[r²SCAN+rVV10] α-cristobalite SiO2(101) terminated by 4.9 non-geminal single silanol groups per nm², reaction O-HfCl3* + MeOH → O-HfCl2(OMe)* + HCl (co-reactant's ligand exchange; following O-H* + HfCl4 → O-HfCl3* + HCl; the grafted Hf is bonded to one O and one OH of the surface), A = 1.63 nm² per surface cell (remark: this method missed its lab check on barriers): activation barrier (from the adsorbed state) = 1.05 eV, transition-state energy (relative to the separated reactants) = -0.15 eV, reverse barrier (from the adsorbed products) = 0.08 eV, overall barrier (largest rise from any state to a later one, desorption included) = 1.35 eV
[r²SCAN+rVV10] 2-atom Ir cluster on β-Si3N4(0001) with 6.0 Si-H and 6.0 NH per nm², minimum-energy geometry found, adsorbate–surface reaction allowed (remark: this method missed its lab check; it reacts with the surface, and a lower structure may well be missing): binding energy per atom against isolated adatoms (positive if bound) = 1.01 eV, energy per atom relative to the bulk metal = 2.49 eV, binding energy per atom against free atoms (positive if bound) = 5.09 eV